DFT results

compound  space group  system  functional  DOS near EF (about ±0.2 eV) [states/eV per atom]
WSiC2  P3m1  +1.5% shear strain between [11-20] and [1-100]  PW91  0.385